PBE run on Al2CaSi2 (P-3m1, #164) finished: electronic DOS in a window of about ±0.2 eV centered on the Fermi energy = 0.132 states/eV per atom